Crystal  Space group  Method  Result
F7 La1 Si1  P2₁/c, No. 14  r²SCAN with spin–orbit coupling  valence-band spin-splitting energy 0.00 meV; valence-band spin-splitting coefficient α 0.00 eV Å; conduction-band spin splitting Δ_c 0.00 meV; spin-splitting parameter α of the conduction band 0.00 eV Å
YSc3(BO3)4  R32  r²SCAN with spin–orbit coupling  valence-band spin-splitting energy 0.00 meV; conduction-band spin splitting Δ_c 3 meV
Bi1 Fr1 O8 Se2  R3̄, No. 148  r²SCAN with spin–orbit coupling  valence-band spin-splitting energy 0.00 meV; valence-band spin-splitting coefficient α 0.00 eV Å; conduction-band spin splitting Δ_c 0.00 meV; spin-splitting parameter α of the conduction band 0.00 eV Å
C₁₄H₁₆N₂S₂  P2₁/c, No. 14  r²SCAN with spin–orbit coupling  valence-band spin-splitting energy 0.00 meV; valence-band spin-splitting coefficient α 0.00 eV Å; conduction-band spin splitting Δ_c 0.00 meV; spin-splitting parameter α of the conduction band 0.00 eV Å
At1 Na1 O6 Pt1  P312, No. 149  r²SCAN with spin–orbit coupling  valence-band spin-splitting energy 130 meV; conduction-band spin splitting Δ_c 39 meV; spin-splitting parameter α of the conduction band 0.30 eV Å
Janus SnSeS  P3m1, No. 156  r²SCAN with spin–orbit coupling  valence-band spin-splitting energy 0.00 meV; conduction-band spin splitting Δ_c 5 meV
bismuth orthoniobate (BiNbO₄)  Pnna, No. 52  r²SCAN with spin–orbit coupling  valence-band spin-splitting energy 0.00 meV; valence-band spin-splitting coefficient α 0.00 eV Å; conduction-band spin splitting Δ_c 0.00 meV; spin-splitting parameter α of the conduction band 0.00 eV Å
C₁₇H₁₅ClO₃S  P1̄, No. 2  r²SCAN with spin–orbit coupling  valence-band spin-splitting energy 0.00 meV; valence-band spin-splitting coefficient α 0.00 eV Å; conduction-band spin splitting Δ_c 0.00 meV; spin-splitting parameter α of the conduction band 0.00 eV Å
cubic caesium silver indium chloride  -  r²SCAN with spin–orbit coupling  valence-band spin-splitting energy 0.00 meV; valence-band spin-splitting coefficient α 0.00 eV Å; conduction-band spin splitting Δ_c 0.00 meV; spin-splitting parameter α of the conduction band 0.00 eV Å
Cs2Cu2TiSe4  P42/mcm  r²SCAN with spin–orbit coupling  valence-band spin-splitting energy 0.00 meV; valence-band spin-splitting coefficient α 0.00 eV Å; conduction-band spin splitting Δ_c 0.00 meV; spin-splitting parameter α of the conduction band 0.00 eV Å
C₁₀H₈CdClN₃S  P1̄, No. 2  r²SCAN with spin–orbit coupling  valence-band spin-splitting energy 0.00 meV; valence-band spin-splitting coefficient α 0.00 eV Å; conduction-band spin splitting Δ_c 0.00 meV; spin-splitting parameter α of the conduction band 0.00 eV Å
Cs2InSn2Br7  I4/mmm  r²SCAN with spin–orbit coupling  valence-band spin-splitting energy 0.00 meV; valence-band spin-splitting coefficient α 0.00 eV Å; conduction-band spin splitting Δ_c 0.00 meV; spin-splitting parameter α of the conduction band 0.00 eV Å
Rb2CaCd2Te4  C2/m  r²SCAN with spin–orbit coupling  valence-band spin-splitting energy 0.00 meV; valence-band spin-splitting coefficient α 0.00 eV Å; conduction-band spin splitting Δ_c 0.00 meV; spin-splitting parameter α of the conduction band 0.00 eV Å
Br3 Cs1 K2  P3̄m1, No. 164  r²SCAN with spin–orbit coupling  valence-band spin-splitting energy 0.00 meV; valence-band spin-splitting coefficient α 0.00 eV Å; conduction-band spin splitting Δ_c 0.00 meV; spin-splitting parameter α of the conduction band 0.00 eV Å
Br4 Ca1 Li2  C2/m, No. 12  r²SCAN with spin–orbit coupling  valence-band spin-splitting energy 0.00 meV; valence-band spin-splitting coefficient α 0.00 eV Å; conduction-band spin splitting Δ_c 0.00 meV; spin-splitting parameter α of the conduction band 0.00 eV Å
Tl6ICl5  C2/m  r²SCAN with spin–orbit coupling  valence-band spin-splitting energy 0.00 meV; valence-band spin-splitting coefficient α 0.00 eV Å; conduction-band spin splitting Δ_c 0.00 meV; spin-splitting parameter α of the conduction band 0.00 eV Å